Computed values

Co₃Ni₂ (space group R3̄m), (112̄0) surface plane, 3.7 Å thin film | MEAM (force field) | γ_surf 2.0 J/m²
V₂AgO₆ (space group P1̄), (100) surface plane, 10.4 Å thin film | SevenNet-0 (machine-learned potential) | γ_surf 0.3 J/m²
Ta₂Se₃ (space group P2₁/m), (010) surface plane, 10.1 Å thin film | PET-OMat-S (machine-learned potential) | γ_surf 0.7 J/m²
Co4NiCu (space group P3m1), (11-20) surface, 4.9 Å film | MACE-MPA-0 (machine-learned potential) | γ_surf 2.3 J/m²